{"compound": "hydroxyl-terminated MgO(111) slab (13.1 bridging OH/nm²) that has adsorbed 4.4 HF/nm²", "system": "0.92 nm² cell", "method": "r2SCAN+rVV10", "remark": "a rebuilt layer, which a real surface needn't reach", "back bonds broken per computational cell": 12}
{"compound": "gas-phase reaction HfBr4 + H2O → HfBr3(OH) + HBr", "method": "CCSD(T)//PBE0-D3(BJ)", "remark": "not checked against measurements", "reaction enthalpy ΔHr at T = 298 K [kJ/mol]": 7.2}
{"compound": "a-InGaZnO₄ at a low density of 5.24 g/cm³", "system": "O atom (neighbours Ga at 1.96 Å (which has 3 O), In at 2.15 Å (5 O), In at 2.29 Å (6 O), In at 2.33 Å (6 O); 3.37 Å from the defect) at an O vacancy holding one H (charge 0; as H on metal; the missing O was bonded to 2 Ga and 1 Zn; nearest metals Ga at 1.8 Å, Ga at 2.0 Å, Zn at 2.3 Å, In at 3.4 Å and In at 3.9 Å)", "method": "LAK on r2SCAN geometries", "remark": "not checked against measurements; a learned potential made the glass; it may ionize in a larger cell; this form is never the stable one in HSE06", "isotropic component of the ¹⁷O hyperfine tensor [MHz]": -81.0, "¹⁷O hyperfine principal value (smallest in magnitude) [MHz]": -69.0, "¹⁷O hyperfine coupling Ayy (intermediate-magnitude principal value) [MHz]": -70.0, "largest-magnitude principal value of the ¹⁷O hyperfine tensor [MHz]": -104}
{"compound": "slab model of the tetragonal HfO₂ (110) surface (P42/nmc, free-standing, 4 cation layers)", "system": "indexed on a 3.6 × 3.6 × 5.2 Å cell, with 2 H2O taken up on each face per 26 Å² cell", "method": "one-shot HSE06 on r2SCAN+rVV10 orbitals and geometries", "remark": "the same calculation in r2SCAN+rVV10 missed its lab check; the bare film was held to its symmetry", "energy of adsorption on the initially bare film, per H₂O (negative when energetically favoured) [eV]": -1.816}
{"compound": "the second transition state in the aqueous oxidation of the Si-Si bond of SiH2(OH)-SiH3 (a cluster model of silicon) by H2O2", "system": "3 further explicit waters, etchant at 1 mol/L, multistep oxidation; at this point: 2 H transfers", "method": "B3LYP-D4/C-PCM", "Si(central)–Si(leaving) bond length [Å]": 2.355, "imaginary frequency magnitude [cm-1]": 448}
{"compound": "bare Ru(0001)", "system": "dichlorobis(cyclopentadienyl)hafnium adsorbed on a full inhibitor layer of acetic acid (bound by AcOH → C2H3O2* + ½ H2; 7.6 per nm²), 1.57 nm² cell, gas at 10 Pa", "method": "transition-state theory on rev-vdW-DF2//r2SCAN+rVV10", "remark": "not checked against measurements; with estimated vibrations", "log10 of the equilibrium site occupancy (fraction of sites) by the intact molecule at 250 °C, neglecting reactions": -10.9}
{"compound": "aqueous silicon nitride etch step in which water breaks the Si-N bond of the model cluster Si(NH₂)₃-NH₂ with the help of ethylene diamine", "system": "3 further explicit waters, etchant at 1 mol/L, associative path", "method": "LC-ωPBE-D3(BJ)/SMD//B3LYP-D4", "remark": "this method missed its lab check; ωB97M-V's Si-N barriers are far below those from measured etch rates", "ΔG‡(25 °C, largest rise from reactants or any earlier minimum) [kJ/mol]": 58.4, "log10 of the reaction rate per bond in 1/s from the Eyring equation at 25 °C with 1 M etchant": 2.6}
{"compound": "first transition state in the aqueous cleavage of the Si-C bond of SiF3-CH3 (a cluster model of a low-k organosilicate) by OH⁻", "system": "6 further explicit waters, etchant at 1 mol/L, associative path; at this point: Si-O forms and H transfer", "method": "B3LYP-D4/C-PCM", "silicon–carbon separation along the bond to the leaving group [Å]": 1.815, "imaginary frequency magnitude [cm-1]": 39, "silicon–oxygen separation along the forming bond [Å]": 3.223, "attack angle relative to the bond to the leaving group [deg]": 79}
{"compound": "C", "space_group": "Fd-3m", "system": "interstitial B, charge -1, no free-carrier scattering", "method": "HSE06 (partly with r2SCAN force constants) + T-matrix and Boltzmann transport", "remark": "the same calculation in r2SCAN missed its lab check on dopants that give free carriers; from a small supercell, whose images affect the defect strongly", "threshold defect concentration (10% decrease in lattice thermal conductivity κ_lat, 300 K) [cm⁻³]": 2.3e+18, "threshold defect concentration (50% decrease in lattice thermal conductivity κ_lat, 300 K) [cm⁻³]": 3.6e+19}
{"compound": "elementary step CH₃CH₂CH₂CH* → CH₃CH₂CH₂C* + H* at the N/Ti-terminated (100) surface of TiN", "method": "r2SCAN+rVV10//rev-vdW-DF2", "remark": "not checked against measurements", "ΔEr (each adsorbed species calculated separately) [eV]": 0.67}
{"compound": "the aqueous cleavage of the Sn-O bond of Sn(OH)3-OSn(OH)3 (a cluster model of SnO2) by oxalic acid", "system": "3 further explicit waters, etchant at 1 mol/L, a path on which the metal first binds the new group", "method": "B3LYP-D4/C-PCM", "remark": "this method missed its lab check; rough, as its top isn't a saddle; the metal has fewer neighbors than in many solids, so may react far more easily than its film; the metal may hold too few waters; ωB97M-V's barriers on metals are below measured ones; forms with a further bridge, which can be much lower, were left out", "Gibbs free energy increase at 25 °C between the two points that define the ωB97M-V barrier [kJ/mol]": 61.2}
{"compound": "gas-phase abstraction Mo(N(CH3)2)4 + OH → Mo(CH3NCH2)(N(CH3)2)3 + H2O", "method": "PBE0-D3(BJ)//ωB97X-D3(BJ)", "remark": "the same calculation in ωB97M-V missed its lab check on transition metals' reaction enthalpies", "enthalpy change of the reaction at 298 K [kJ/mol]": -196.8}
{"compound": "transition state of carbon in-diffusion at the silicon-terminated CoSi₂(111) surface", "system": "2.0 C atoms/nm², between its most stable site up to 2.58 Å deep and that 2.58 to 5.16 Å deep", "method": "rev-vdW-DF2", "remark": "the saddle leads to a state with a displaced host atom", "vibrational wavenumber of C in the frozen host (lower of two modes normal to the path) [cm-1]": 444, "frozen-host vibration frequency of the carbon atom for the harder of its two modes transverse to the path [cm-1]": 763}
{"compound": "elementary step N₂* → 2N* on Rh(111) with a Cl precoverage of 7.0 × 10¹⁴ atoms/cm²", "system": "1.01 nm² cell", "method": "r2SCAN+rVV10//rev-vdW-DF2", "remark": "not checked against measurements; the slab's lower magnetic state isn't used", "ΔEr (each adsorbed species calculated separately) [eV]": 1.00}
{"compound": "H out-diffusion at the Si-terminated tetragonal MoSi₂(112) surface", "system": "the most weakly bound atom of an adsorbed layer of 9.7 H atoms/nm² (8 per cell), with the others left on the surface, from its most stable site 2.15 to 4.3 Å deep to that up to 2.15 Å deep", "method": "BEEF-vdW on rescaled rev-vdW-DF2 geometries", "remark": "not checked against measurements; a lower minimum on the inner side makes the barrier from there higher", "overall ΔE‡ (no ZPE correction) [eV]": 0.20}
{"compound": "a-Al₂O₃ (7.2 OH/nm²)", "system": "TiCl4 adsorbed, 1.11 nm² cell", "method": "HSE06-D3(BJ)//r2SCAN+rVV10", "remark": "not checked against measurements; one patch of a glass that a learned potential made; the slab has a lower form", "adsorption energy for molecular (undissociated) adsorption, negative if favourable [eV]": -1.75}
{"compound": "clean Pt(111)", "system": "ordered monolayer of the thiol C12H10S (R-SH → RS* + ½ H2, R = biphenyl-4-yl), 5 molecules per nm², 2 per cell", "method": "r2SCAN+rVV10 on rev-vdW-DF2 geometries", "remark": "this kind of calculation missed its lab check; such changes were mostly too negative", "work function shift ΔΦ on coating [eV]": -2.61}
{"compound": "gas-phase dissociative ionization e⁻ + MoMe5 → MoMe4 + CH3⁺ + 2 e⁻", "method": "ωB97M-V//ωB97X-D3(BJ)", "remark": "not checked against measurements", "0 K thermochemical limit for the reaction [eV]": 10.96}
{"compound": "gas-phase reaction Ru(C2H5)Cp(CO)2 + cyclo[CH2SiH2CH2SiH2] → Ru(CH2SiH2CH2SiH2CH2CH3)Cp(CO)2", "system": "second reactant: a molecular model of a carbosilane ring of two Si; surface modeled: a low-k organosilicate", "method": "r2SCAN-D4//ωB97X-D3(BJ)", "remark": "not checked against measurements; part of the path wasn't followed, so the barrier may be higher", "enthalpy of the singlet transition state for step 1 of 2 relative to the separated reactants at 298 K [kJ/mol]": 208.1}
{"compound": "zinc-blende InSb", "space_group": "F-43m", "system": "B on In's site", "method": "HSE", "remark": "this method missed its lab check", "only stable charge state q [e]": 0.00}
{"compound": "diamond cubic silicon", "space_group": "Fd-3m, no. 227", "system": "manganese interstitial, net spin 4 μB at charge +1 and 3 μB at charge 0", "method": "HISS", "remark": "from an extrapolated curve; such barriers missed their lab check, and real ones can be far lower", "Eb,n (classical, CC diagram, q = +1 before capture) [eV]": 0.00, "Marcus barrier height for electron trapping at the defect with charge +1 [eV]": 0.00}
{"compound": "pair of neutral Be and Se atoms in vacuum", "system": "lowest electronic state found, head-on collision, by centre-of-mass energy", "method": "scalar-relativistic CCSD(T)", "remark": "not checked against measurements", "distance of closest approach at 1 eV [Å]": 1.446, "distance of closest approach at 3 eV [Å]": 1.374, "distance of closest approach at 10 eV [Å]": 1.218, "distance of closest approach at 30 eV [Å]": 0.996, "distance of closest approach at 100 eV [Å]": 0.716, "distance of closest approach at 300 eV [Å]": 0.511}
{"compound": "adsorbed PH₃ on β-phase Mo₂N(001) with a mixed Mo–N termination", "method": "rev-vdW-DF2", "shortest interfacial P–Mo bond, adsorbate P to surface Mo [Å]": 2.48, "P-H bond length of the adsorbed species [Å]": 1.43}
{"compound": "Al/Ru-terminated RuAl(110) with one Ru atom 4.2 Å below the surface replaced by B", "system": "B relaxes off the site", "method": "BEEF-vdW on rescaled rev-vdW-DF2 geometries", "remark": "the same calculation in rev-vdW-DF2 missed its lab check on pure metals", "reaction energy of B-for-Ru substitution by BH₃ gas, with 3/2 H₂(g) and solid Ru as by-products [eV]": 1.43}